Computed values

## NaCaLaF6 (P3, trigonal)
r2SCAN results
calculated band gap: 7.4 eV

## Zr3TiGe2O12 (C2)
r2SCAN results
volume: 11 Å³/atom

## Sr3Ru(CN)4 (P1, triclinic)
a learned potential, harmonic, on a structure that the potential relaxed and DFT didn't results
lowest optical phonon at Γ (negative if imaginary) by a learned potential: 45 cm⁻¹
highest phonon at Γ without the LO shift by a learned potential: 1896 cm⁻¹
lowest phonon among the waves that double the cell (negative if imaginary) by a learned potential: -15 cm⁻¹
most imaginary phonon (negative, or 0 if there is none) by a learned potential: -15 cm⁻¹
top of the phonon spectrum by a learned potential: 1923 cm⁻¹

## ordered AuBr0.5Cl0.5 (Cmm2, orthorhombic)
r2SCAN+rVV10 results
volume: 26 Å³/atom